| Compound | Space group | Functional | Remark | Conduction-band effective mass [m₀] |
|---|---|---|---|---|
| trigonal Ba₂O₃Sr | P3̄m1 | mBEEF | - | 0.55 |
| MgBe2ZnSe3S | Cm | DFT (r2SCAN) | - | 0.36 |
| trigonal Pb₂Se₅Sn₄Te | P3m1 | rev-vdW-DF2 | doubtful: the gap is so narrow that the bands may be inverted | 0.16 |
| tetragonal BrCd₂ClF₄Rb₂ | I4mm | r2SCAN+D4 | - | 0.44 |
| SrZn2PbTeSe3 | Pm | r2SCAN+rVV10 | - | 0.28 |
| monoclinic Ga₂Na₂SSe₃ | C2 | HISS | - | 0.25 |
| monoclinic AgAlSe₂SiTe₂ | C2 | r2SCAN+D4 | - | 0.59 |
| Mg6ZrO8 | Fm-3m | hybrid DFT (HSE06) | - | 0.37 |
| monoclinic Cd₅MgS₄SeTe | Cm | DFT (PBEsol) | - | 0.12 |
| tetragonal Br₂Ca₃IP | P4/mmm | r2SCAN+D3(BJ)+SOC | - | 0.37 |
| YLuVAsO8 | I-4m2 | DFT (r2SCAN) | - | 2.16 |
| orthorhombic CdMg₃O₄ | Cmmm | DFT (PBEsol) | - | 0.27 |
| Mg2S3O | P21 | BLYP | - | 1.35 |
| monoclinic CsI₁₂Pb₄Rb₃ | Pm | DFT (r2SCAN) | - | 0.54 |
| triclinic Cd₃HgO₆Zn₂ | P1 | hybrid DFT (HSE06) | - | 0.14 |
| RbAuSeO2 | C2/c | DFT (PBEsol) | - | 0.62 |
| triclinic BMgNaO₃ | P1̄ | DFT (r2SCAN) | - | 0.49 |
| cubic F₆Ga₂MoNa | Fm3̄m | DFT (r2SCAN) | - | 0.53 |
| monoclinic AlIn₃S₆ | Cm | DFT-LDA | doubtful | 0.55 |
| orthorhombic O₄Sc₄Se₃ | Amm2 | r2SCAN+D3(BJ)-ATM | doubtful | 0.10 |
| In4P3Sb | P-43m | DFT (r2SCAN) | - | 0.04 |
| trigonal AsBaHMg | P3m1 | DFT (PBEsol) | - | 0.28 |
| Li3SO4F | P-43m | TPSS | - | 0.66 |
| triclinic Ba₂Ga₂NbO₁₀Ta | P1̄ | HLE16 | - | 1.28 |
| rhombohedral CaMg₂O₆W | R3 | DFT (PBEsol) | - | 2.52 |
| cubic Be₄O₃Se | P4̄3m | DFT (r2SCAN) | - | 0.44 |
| SrCaBi2F10 | C2 | DFT (PBEsol) | - | 1.40 |
| MgZnO2 | I41/amd | DFT (PBEsol) | - | 0.27 |
| tetragonal PbS₅Sr₄ | I4/m | DFT (r2SCAN) | doubtful | 0.46 |
| orthorhombic Cd₂S₃Se₂Zn₃ | Imm2 | DFT (PBEsol) | - | 0.11 |
| rhombohedral BeCd₃S₃Te | R3m | r2SCAN+D4 | - | 0.20 |
| tetragonal Cu₂MgSe₄Si | I4̄2m | DFT (r2SCAN) | - | 0.16 |